DFT results

Q: What does HSE06 hybrid DFT give for an O vacancy with added H near the interface of amorphous HfO2 on amorphous InGa3Zn2O8 (2.0 Å into the amorphous HfO2 from interface 1) (remark: one site in one model; includes a wider rearrangement of the stack; a lower structure may be missing; the passivant doesn't stay bonded at the defect; not checked against measurements)?
A: The binding energy (positive if bound) relative to interstitial H 3.8 Å into the amorphous HfO₂, Fermi level at the VBM of amorphous InGa₃Zn₂O₈ is 0.51 eV and the binding energy of H relative to interstitial H at 3.8 Å into the amorphous HfO₂, positive for bound, E_F at the a-InGa₃Zn₂O₈ CBM is 0.51 eV.